compound, symmetry, case, functional, remark, energy of substitution [eV]
Ta4SnC2As, "P-6m2, no. 187", "Hf atom occupying a Ta lattice site (Hf_Ta) (site 1 of 2), 1 in 16", PBEsol, -, -0.8
Pb3Sn3SeTe5, "P2/m, no. 10", "In atom occupying a Pb lattice site (In_Pb) (next to 6 Te), 1 in 6", HSE06, -, 0.5
PtAg3, P-6m2, "Ga substituting for Pt, 1 in 9", r2SCAN+rVV10, doubtful: it includes the strain energy of another functional's geometry, -0.4
BaAg2Sn2, "I4/mmm, no. 139", "La atom occupying a Ba lattice site (La_Ba), 1 in 5", vdW-DF3-opt2, doubtful: it includes the strain energy of another functional's geometry, 0.1
Nb2Fe3Co, "R-3m, no. 166", "Pt atom occupying a Co lattice site (Pt_Co), 1 in 4", SevenNet-l3i5 (machine-learned potential), -, -0.3
Ca3LaTi4O12, Pm, "Hf substituting for Ti (site 2 of 2), 1 in 8", PBEsol, doubtful: two programs disagree under PBEsol, -0.4
PdTl2F6, "P-3m1, no. 164", "In atom occupying a Tl lattice site (In_Tl), 1 in 6", PBEsol, -, 0.3
Hf3TiS8, P2, "Lu substituting for Hf (site 2 of 3), 1 in 6", PET-OMat-S (machine-learned potential), -, -0.1